## BAs (space group F-43m), 30° Shockley partial, Burgers vector 1/6⟨112⟩, line along ⟨110⟩, glide plane (111), core structure: shuffle set, without the glide set's core column, dipole array with cores 16 Å apart
r²SCAN results
remark: not checked against measurements
shortest B–As bond at the As dislocation core: 2.02 Å
longest B–As bond length in the As dislocation core: 2.14 Å